First-principles data

formula, symmetry, functional, electron effective mass [m_e]
monoclinic In2Ga4Te5Se, "Cm, monoclinic", mTASK, 0.37
monoclinic Cd2Zn6SeSTe6, "Cm, monoclinic", r²SCAN, 0.13